DFT results

amorphous In-Ga-O with In:Ga = 1:5, Ga atom (bonded to 4 O; 2.36 Å from the defect) at an O vacancy holding two H (charge 0; as two H on metals; the missing O was bonded to 1 In and 2 Ga; nearest metals Ga at 1.6 Å, Ga at 2.1 Å, In at 2.4 Å, Ga at 3.2 Å and Ga at 3.6 Å) by r2SCAN (remark: not checked against measurements; a learned potential made the glass; with the core hole its sign may differ) => initial-state Ga 1s core-level binding energy shift relative to the Ga average in the defect-free film -0.58 eV, initial-state gallium 1s core-electron binding energy minus that of the same atom without the defect 0.15 eV
amorphous In-Ga-Zn-O (In:Ga:Zn = 1:4:1), Ga atom (bonded to 4 O; 3.32 Å from the defect) at interstitial H (charge -1; as a hydroxyl; nearest metals Ga at 2.4 Å, Ga at 2.7 Å, In at 2.8 Å, In at 3.0 Å and Ga at 3.1 Å) by r2SCAN (remark: not checked against measurements; a learned potential made the glass; metals trap two of the electrons, and in HSE06 such forms are almost never as stable as charge +1; without the cell's charged background, about 0.2 eV higher per unit of positive charge; with the core hole its sign may differ) => initial-state Ga 1s core-level binding energy shift relative to the Ga average in the defect-free film -0.06 eV, initial-state gallium 1s core-electron binding energy minus that of the same atom without the defect -0.01 eV
amorphous Ga-Zn-O with Ga:Zn = 2:1, Ga atom (with a share of the trapped electrons; neighbours O at 1.90, 1.98, 2.03 and 2.18 Å; nearest metal Ga at 2.53 Å; 1.55 Å from the defect) at an O vacancy with one H 2.6 Å away (charge -1; as H on metal; the missing O was bonded to 3 Ga; the metals nearest to the vacant site are Ga at 1.4 Å, Ga at 1.6 Å, Ga at 2.2 Å, Ga at 3.4 Å and Zn at 3.4 Å) by r2SCAN (remark: not checked against measurements; a learned potential made the glass; metals trap two of the electrons; without the cell's charged background, about 0.2 eV higher per unit of positive charge; with the core hole its sign may differ) => initial-state Ga 1s core-level binding energy shift relative to the Ga average in the defect-free film 0.01 eV, initial-state gallium 1s core-electron binding energy minus that of the same atom without the defect 0.04 eV
amorphous Ga2O3, Ga atom (neighbours O at 1.83, 1.84 and 1.92 Å; H at 1.60 Å; nearest metal Ga at 3.06 Å; 1.6 Å from the defect) at an O vacancy holding two H (charge +2; as one H on metal and a hydroxyl; the missing O was bonded to 3 Ga; nearest metals Ga at 1.9 Å, Ga at 2.3 Å, Ga at 2.5 Å, Ga at 2.7 Å and Ga at 2.9 Å) by r2SCAN (remark: not checked against measurements; a learned potential made the glass; without the cell's charged background, about 0.2 eV higher per unit of positive charge; with the core hole its sign may differ) => initial-state Ga 1s core-level binding energy shift relative to the Ga average in the defect-free film -0.15 eV, initial-state gallium 1s core-electron binding energy minus that of the same atom without the defect -0.21 eV
amorphous Ga-Zn oxide (Ga:Zn = 5:1), Ga atom (bonded to 4 O and 1 H; to 4 O without the defect; 1.78 Å from the defect) at an O vacancy holding one H (charge -1; as H on metal; the missing O was bonded to 2 Ga and 1 Zn; nearest metals Ga at 1.4 Å, Ga at 1.8 Å, Zn at 2.8 Å, Ga at 3.2 Å and Ga at 3.3 Å) by r2SCAN (remark: not checked against measurements; a learned potential made the glass; metals trap two of the electrons; without the cell's charged background, about 0.2 eV higher per unit of positive charge; with the core hole its sign may differ) => initial-state Ga 1s core-level binding energy shift relative to the Ga average in the defect-free film -0.03 eV, initial-state gallium 1s core-electron binding energy minus that of the same atom without the defect -0.18 eV
amorphous In-Ga-O with In:Ga = 1:1, Ga atom (bonded to 4 O; 2.76 Å from the defect) at an O vacancy (charge +2; the missing O was bonded to 3 Ga; nearest metals Ga at 2.2 Å, Ga at 2.2 Å, Ga at 2.8 Å, Ga at 2.9 Å and Ga at 3.5 Å) by r2SCAN (remark: not checked against measurements; a learned potential made the glass; without the cell's charged background, about 0.2 eV higher per unit of positive charge; with the core hole its sign may differ) => initial-state Ga 1s core-level binding energy shift relative to the Ga average in the defect-free film 0.40 eV, initial-state gallium 1s core-electron binding energy minus that of the same atom without the defect 0.22 eV